| formula | symmetry | system | functional | remark | electron affinity (EA) [eV] |
|---|---|---|---|---|---|
| silver diphosphide | P21/c | (001) surface, film 18.1 angstroms in thickness | r2SCAN+D4 | - | 4.96 |
| Hf3SeS5 | P31m | free-standing 2D crystal, 2 ML | DFT-PBE | doubtful | 5.20 |
| InScO3 | R3c | (11-20) surface, film 10.8 angstroms in thickness | DFT-PBE | - | 4.55 |
| Ge2BiSb3Te8 | Pm | free-standing 2D crystal, 1L | rSCAN | doubtful | 4.77 |